First-principles data

Calculations on ordered In0.5Al0.375Ga0.125S0.375Se0.625 (Pm) with PET-OMAD-S+D3(BJ) (machine-learned potential) yield a K0 of 36 GPa.
Calculations on TaNbN2 (P-6m2) with SevenNet-0 (machine-learned potential) yield a K0 of 327 GPa.
Calculations on Sn3PbF8 (Pm-3m) with PET-MAD-S 1.6 (machine-learned potential) yield a K0 of 79 GPa.
Calculations on WRe2O9 (P4/mmm) with PET-OMat-S (machine-learned potential) yield a K0 of 231 GPa.
Measurements on CdO (Fm-3m) find a bulk modulus of 148 GPa (halite, static compression). With CHGNet 0.3.0 (machine-learned potential), we obtain for monteponite (CdO) a K0 of 104 GPa.
With PET-OMat-S (machine-learned potential), we obtain for ordered Sn0.5GeSi3.5C (Cm) a K0 of 90 GPa.
Calculations on Ga8PN7 (Fm-3m) with MACE-MPA-0 (machine-learned potential) yield a K0 of 176 GPa.
Calculations on CuAu-ordered AlGaAs2 (P-4m2) with PW91 yield a K0 of 66 GPa.
Calculations on Hf4WC5 (Immm) with PET-MAD-S 1.6 (machine-learned potential) yield a K0 of 246 GPa.
Calculations on BaSrHf2O6 (Fm-3m) with MACE-MPA-0 (machine-learned potential) yield a K0 of 162 GPa.
Calculations on Sn2GeSe6 (C2/m) with MACE-MPA-0+D3(BJ) (machine-learned potential) yield a K0 of 26 GPa.
Calculations on cubic BaZrO3 (Pm-3m) with GGA-PBE yield a K0 of 150 GPa.